Computed values

rev-vdW-DF2 predicts that bis(N,N'-diisopropylacetamidinato)nickel adsorbed on bare Cu(111) (0.67 intact molecules per nm²) has a shortest bond from adsorbate Ni to surface Cu of 2.41 Å.